At the HSE06 hybrid DFT level, cobalt at the lanthanum position in hexagonal lanthana (charge +2, spin 3, about Cs symmetry, nucleus: Co with 4 O at 1.79 to 1.84 Å, part of the defect and with the most spin) (remark: not checked against measurements; a lower, rearranged state exists) shows a C<sub>Q</sub>(⁵⁹Co) of 67.5 MHz and an asymmetry parameter of the electric-field-gradient (EFG) tensor of 0.10.